DFT results

beta-gallium oxide, oxygen divacancy (Va_O–Va_O), charge +1, spin 1/2, on the O site with 3 Ga at a mean 1.91 Å and the O site with 3 Ga at a mean 1.87 Å, about C1 symmetry, nucleus: Ga with 3 O at 1.87 to 1.91 Å and 1 Ga at 2.56 Å, 2.56 Å from the atom with the most spin by DD-PBE0 on HSE06 geometries (remark: this charge is never the stable one; the isotropic part lacks core polarization) -> isotropic ⁶⁹Ga hyperfine coupling a 885 MHz, axial ⁶⁹Ga hyperfine coupling b (A∥ = a + 2b) 27.5 MHz
wurtzite gallium nitride (No. 186), Li–Ca defect pair (Li_i–Ca_Ga), charge +1, spin 1/2, about Cs symmetry, nucleus: Ga with 4 N at 1.93 to 1.95 Å, 3.27 Å from the atom with the most spin by PBEsol on HSE06 geometries (remark: the isotropic part lacks core polarization) -> isotropic ⁶⁹Ga hyperfine coupling a -14.8 MHz, axial ⁶⁹Ga hyperfine coupling b (A∥ = a + 2b) 0.54 MHz